Calculated properties

reaction Mo((CH3)3CN)2(N(CH3)2)2* → Mo((CH3)3CN)2(N(CH3)2)* + N(CH3)2* on Si-terminated tetragonal MoSi2(112) precovered with 4.8 CH3 per nm², simulation cell of 1.65 nm² in the surface plane / rev-vdW-DF2 (remark: the surface itself rearranges; the layer rearranges into a higher form than its reference, and a lower one may exist) / length of the breaking Mo-N bond in the transition state: 3.21 Å / absolute value of the transition-state imaginary frequency, frozen slab: 52 cm⁻¹ / total net Bader charge of the adsorbed species in the TS geometry: -0.88 e / zero-point energy correction to the forward activation energy: 0.15 eV